Task: estimate the r2SCAN result for delafossite silver gallium oxide (R-3m).
Answer: elastic modulus C44 13.50 GPa and Poisson's ratio from the Hill-averaged bulk and shear moduli 0.362

Task: estimate the PBEsol result for Mn4Pd5Ag (P4/mmm) (remark: not the ground state).
Answer: elastic modulus C44 88.22 GPa and largest single-site spin moment (m_max) 3.981 μB

Task: estimate the PBEsol result for Ta2TiO6 (P4_2/mnm) (remark: doubtful).
Answer: elastic modulus C44 93.46 GPa, Poisson's ratio from the Hill-averaged bulk and shear moduli 0.318, aggregate compressional wave velocity VP 6.341 km/s, polycrystalline shear wave velocity 3.273 km/s and Debye temperature from elastic wave velocities 485.9 K

Q: What does PET-OMat-S (machine-learned potential) give for CrIr2Zn (P4/mmm)?
A: The elastic modulus C44 is 113.7 GPa, the Poisson's ratio from the Hill-averaged bulk and shear moduli is 0.299, the aggregate compressional wave velocity VP is 4.941 km/s, the polycrystalline shear wave velocity is 2.644 km/s and the Debye temperature from elastic wave velocities is 367.7 K.

Q: What does PET-MAD-S 1.6 (machine-learned potential) give for Ba4SrCa3Te8 (R-3m)?
A: The elastic modulus C44 is 26.94 GPa, the highest Γ-point phonon frequency of the simulation cell is 183.0 1/cm, the mixing enthalpy with respect to R-3m BaSrTe2 and R-3m BaCaTe2 is 3.421 meV atom⁻¹, the Poisson's ratio from the Hill-averaged bulk and shear moduli is 0.258, the aggregate compressional wave velocity VP is 3.604 km/s and the polycrystalline shear wave velocity is 2.057 km/s.

Q: What does PBEsol give for MgPb3S2Se2 (R-3m)?
A: The elastic modulus C44 is 44.48 GPa, the Poisson's ratio from the Hill-averaged bulk and shear moduli is 0.290, the aggregate compressional wave velocity VP is 3.700 km/s, the polycrystalline shear wave velocity is 2.013 km/s and the Debye temperature from elastic wave velocities is 228.9 K.

Task: estimate the SevenNet-0 (machine-learned potential) result for Ba7GaBi2O2 (I4/mmm).
Answer: elastic modulus C44 11.84 GPa, Poisson's ratio from the Hill-averaged bulk and shear moduli 0.354, aggregate compressional wave velocity VP 2.942 km/s, polycrystalline shear wave velocity 1.398 km/s and Debye temperature from elastic wave velocities 140.5 K

Q: What does EAM (force field) give for Co4NiCu (P3m1)?
A: The elastic modulus C44 is 56.20 GPa and the Poisson's ratio from the Hill-averaged bulk and shear moduli is 0.327.